Computed values

## HgTl2Sb in P4/mmm
r2SCAN+rVV10 results
V/N: 27.6 Å3/atom

## Rb2SiS3 in C2/m
evGW0 from r2SCAN results
minimum direct band gap (evGW0): 5.51 eV